DFT results

r²SCAN+rVV10 gives BTe3O3F15 (P63/m, No. 176) an O 2p orbital occupancy per atom of 4.9, an O 2p-band center vs. VBM (occupied states) of -1.94 eV, a F 2p orbital occupancy per atom of 5.5 and a F 2p-band center vs. VBM (occupied states) of -2.19 eV. r²SCAN+rVV10 gives Bi5Pt2Ba12 (C2/m, No. 12) a Bi 6p orbital occupancy per atom of 4.9 and a centre of gravity of the occupied Bi 6p states with respect to the Fermi energy of -1.86 eV. r2SCAN gives Y2Rh4Pt2B (I4/mmm) a B 2p orbital occupancy per atom of 2.4 and a centre of gravity of the occupied B 2p states with respect to the Fermi energy of -4.77 eV. r²SCAN+U+rVV10 gives MnFr2Br6 (Fm-3m, No. 225) a Mn 3d orbital occupancy per atom of 5.1, a Mn 3d-band center vs. VBM (occupied states) of -3.92 eV, a Br 4p orbital occupancy per atom of 5.5 and a Br 4p-band center vs. VBM (occupied states) of -1.38 eV. r2SCAN gives ZrTaNb3 (Cmcm) a Zr 4d orbital occupancy per atom of 3.1, a centre of gravity of the occupied Zr 4d states with respect to the Fermi energy of -1.52 eV, a Ta 5d orbital occupancy per atom of 3.9, a centre of gravity of the occupied Ta 5d states with respect to the Fermi energy of -1.70 eV, a Nb 4d orbital occupancy per atom of 4.3 and a centre of gravity of the occupied Nb 4d states with respect to the Fermi energy of -1.57 eV. r2SCAN predicts that VAl (Pmma) has a V 3d orbital occupancy per atom of 4.0, a centre of gravity of the occupied V 3d states with respect to the Fermi energy of -1.72 eV, an Al 3p orbital occupancy per atom of 2.4 and a centre of gravity of the occupied Al 3p states with respect to the Fermi energy of -3.68 eV. r2SCAN predicts that Sn2ZnBa2 (C2/m, No. 12) has a Ba 5p orbital occupancy per atom of 6.0, a centre of gravity of the occupied Ba 5p states with respect to the Fermi energy of -14.19 eV, a Zn 3d orbital occupancy per atom of 10, a centre of gravity of the occupied Zn 3d states with respect to the Fermi energy of -7.72 eV, a Sn 5s orbital occupancy per atom of 1.7 and a centre of gravity of the occupied Sn 5s states with respect to the Fermi energy of -7.26 eV. r²SCAN+U gives SnFeCaSrO6 (F-43m, No. 216) a Fe 3d orbital occupancy per atom of 5.6, a centre of gravity of the occupied Fe 3d states with respect to the Fermi energy of -6.04 eV, a Sn 5s orbital occupancy per atom of 0.5, a centre of gravity of the occupied Sn 5s states with respect to the Fermi energy of -7.41 eV, a Sn 5p orbital occupancy per atom of 0.9 and a centre of gravity of the occupied Sn 5p states with respect to the Fermi energy of -4.59 eV. r2SCAN gives Zn5Cu7Ba (Imm2, No. 44) a Ba 5p orbital occupancy per atom of 6.0, a centre of gravity of the occupied Ba 5p states with respect to the Fermi energy of -13.25 eV, a Cu 3d orbital occupancy per atom of 9.8, a centre of gravity of the occupied Cu 3d states with respect to the Fermi energy of -3.02 eV, a Zn 3d orbital occupancy per atom of 10 and a centre of gravity of the occupied Zn 3d states with respect to the Fermi energy of -7.64 eV. r2SCAN predicts that Ti2Nb3Ge3 (Cmcm) has a Ti 3d orbital occupancy per atom of 3.0, a centre of gravity of the occupied Ti 3d states with respect to the Fermi energy of -1.74 eV, a Nb 4d orbital occupancy per atom of 4.3, a centre of gravity of the occupied Nb 4d states with respect to the Fermi energy of -2.17 eV, a Ge 4s orbital occupancy per atom of 1.3 and a centre of gravity of the occupied Ge 4s states with respect to the Fermi energy of -9.35 eV. r2SCAN gives Zr4In2BN (P-3m1) a Zr 4d orbital occupancy per atom of 2.8, a centre of gravity of the occupied Zr 4d states with respect to the Fermi energy of -2.15 eV, an In 5s orbital occupancy per atom of 1.2, a centre of gravity of the occupied In 5s states with respect to the Fermi energy of -5.23 eV, an In 5p orbital occupancy per atom of 2.2 and a centre of gravity of the occupied In 5p states with respect to the Fermi energy of -2.21 eV. r2SCAN gives MoO3 (P63/m, No. 176) a Mo 4d orbital occupancy per atom of 3.4, a Mo 4d-band center vs. VBM (occupied states) of -3.74 eV, an O 2p orbital occupancy per atom of 4.6 and an O 2p-band center vs. VBM (occupied states) of -2.23 eV. r²SCAN+U+rVV10 gives MnSrTl2Cl6 (R-3, No. 148) a Tl 6s orbital occupancy per atom of 2.0, a Tl 6s-band center vs. VBM (occupied states) of -3.04 eV, a Tl 6p orbital occupancy per atom of 0.7, a Mn 3d orbital occupancy per atom of 5.2, a Mn 3d-band center vs. VBM (occupied states) of -2.42 eV and a Cl 3p orbital occupancy per atom of 5.6. r²SCAN+rVV10 gives Al2InTlCl8 (R-3, No. 148) a Tl 6s orbital occupancy per atom of 2.0, a Tl 6s-band center vs. VBM (occupied states) of -3.22 eV, a Tl 6p orbital occupancy per atom of 0.6, an In 5s orbital occupancy per atom of 2.0, an In 5s-band center vs. VBM (occupied states) of -1.46 eV and an In 5p orbital occupancy per atom of 0.6. r²SCAN+rVV10 gives C20H18 (P-1, No. 2) a C 2p orbital occupancy per atom of 3.1, a C 2p-band center vs. VBM (occupied states) of -4.98 eV, a H 1s orbital occupancy per atom of 0.7 and a H 1s-band center vs. VBM (occupied states) of -5.81 eV. r2SCAN predicts that VFe4Pt (F-43m) has a V 3d orbital occupancy per atom of 3.9, a centre of gravity of the occupied V 3d states with respect to the Fermi energy of -1.81 eV, a Fe 3d orbital occupancy per atom of 6.8, a centre of gravity of the occupied Fe 3d states with respect to the Fermi energy of -2.66 eV, a Pt 5d orbital occupancy per atom of 9.0 and a centre of gravity of the occupied Pt 5d states with respect to the Fermi energy of -3.66 eV.